Computed values

Q: What does r2SCAN meta-GGA give for LaLuO3 [#156] (remark: doubtful: it includes the strain energy of another functional's geometry)?
A: The enthalpy of formation is -3.67 eV per atom.

Q: What does MS2 give for Cd3Hg3S3TeSe2 [#157] (remark: doubtful: it includes the strain energy of another functional's geometry)?
A: The enthalpy of formation is -0.31 eV per atom.

Task: estimate the rSCAN result for Ca2ZrTiO6 [#225] (remark: doubtful: it includes the strain energy of another functional's geometry).
Answer: enthalpy of formation -3.43 eV per atom

Q: What does DFT (PBE) give for Mn2PtZn [P4mm] (remark: not the ground state)?
A: The enthalpy of formation is -0.10 eV per atom.

Task: estimate the SCAN result for ordered Sn0.1Si0.4Ge0.5 [#160] (remark: doubtful: it includes the strain energy of another functional's geometry).
Answer: enthalpy of formation 0.08 eV per atom

Q: What does PET-MAD-S 1.6 (machine-learned potential) give for LaYN2 [P4/mmm]?
A: The enthalpy of formation is -1.74 eV per atom.

Task: estimate the DFT (PBEsol) result for Zr3Si3N8 [#5].
Answer: enthalpy of formation -1.28 eV per atom

Q: What does DFT (PBE) give for Al4PSb3 [Amm2]?
A: The enthalpy of formation is -0.22 eV per atom.

Task: estimate the DFT (PBE) result for rock-salt InN [#225].
Answer: enthalpy of formation 0.16 eV per atom
Experiment gives InN (wurtzite, P63mc) a formation enthalpy of -17.6 kJ/mol (298 K).

Q: What does DFT (PBEsol) give for Cr2AlNbSe6 [#146]?
A: The enthalpy of formation is -0.61 eV per atom.

Q: What does SevenNet-0 (machine-learned potential) give for Cd2SbBr [#156]?
A: The enthalpy of formation is -0.38 eV per atom.

Q: What does PET-OMat-S (machine-learned potential) give for NiTaNbMo3 [#35]?
A: The enthalpy of formation is -0.01 eV per atom.

Task: estimate the DFT (PBEsol) result for MnFeIr3Ni3 [#115].
Answer: enthalpy of formation -0.08 eV per atom

Task: estimate the optB86b-vdW result for PbO [#31].
Answer: enthalpy of formation -1.23 eV per atom
Experimentally, PbO (litharge, P4/nmm) has a formation enthalpy of -219 kJ/mol (298 K).

Task: estimate the revPBE result for BaAlBO3F2 [P-62c].
Answer: enthalpy of formation -3.04 eV per atom

Q: What does PET-MAD-S 1.6 (machine-learned potential) give for HfTi3Si8 [Amm2]?
A: The enthalpy of formation is -0.54 eV per atom.

Q: What does DFT (PBE) give for CsCl-type RuSi?
A: The enthalpy of formation is -0.61 eV per atom.
Experiment gives RuSi (phase not stated) a formation enthalpy of -84.5 kJ/mol (298 K).

Q: What does r2SCAN meta-GGA give for ZnFeO2 [#123]?
A: The enthalpy of formation is -1.31 eV per atom.

Q: What does DFT (PBE) give for ordered Sc0.5Al0.5N [#156]?
A: The enthalpy of formation is -1.44 eV per atom.

Q: What does SevenNet-l3i5+D3(BJ) (machine-learned potential) give for ordered AlSe0.75S0.25 [#156]?
A: The enthalpy of formation is -0.72 eV per atom.

Q: What does DFT (PBEsol) give for PdPt5GeSi5 [#25]?
A: The enthalpy of formation is -0.62 eV per atom.

Q: What does PET-MAD-S 1.6 (machine-learned potential) give for ordered GaP0.8As0.2 [#119]?
A: The enthalpy of formation is -0.50 eV per atom.

Q: What does DFT (PBEsol) give for La3Se4Br [#12]?
A: The enthalpy of formation is -1.89 eV per atom.

Task: estimate the MACE-MPA-0 (machine-learned potential) result for a nanosheet of ReSeS.
Answer: enthalpy of formation -0.31 eV per atom

Q: What does DFT (PBEsol) give for SbGa4P3As2 [#160]?
A: The enthalpy of formation is -0.15 eV per atom.

Task: estimate the DFT-LDA result for Pd4GeV [#187] (remark: doubtful: it includes the strain energy of another functional's geometry).
Answer: enthalpy of formation -0.24 eV per atom

Task: estimate the PBE+U result for KMn3F7 [#74].
Answer: enthalpy of formation -2.95 eV per atom

Q: What does MACE-MPA-0 (machine-learned potential) give for MgZnAl4O8 [F-43m]?
A: The enthalpy of formation is -2.96 eV per atom.

Task: estimate the DFT-LDA result for BaPbHfZrO6 [I-4] (remark: doubtful: it includes the strain energy of another functional's geometry).
Answer: enthalpy of formation -3.32 eV per atom

Task: estimate the PET-OMat-S (machine-learned potential) result for Sn3Ge4S7 [C2/m].
Answer: enthalpy of formation -0.29 eV per atom

Q: What does DFT (PBE) give for PbSc2ZrO6 [#121] (remark: doubtful: it includes the strain energy of another functional's geometry)?
A: The enthalpy of formation is -2.76 eV per atom.

Q: What does rev-vdW-DF2 give for CuBiNCl [#160]?
A: The enthalpy of formation is 0.13 eV per atom.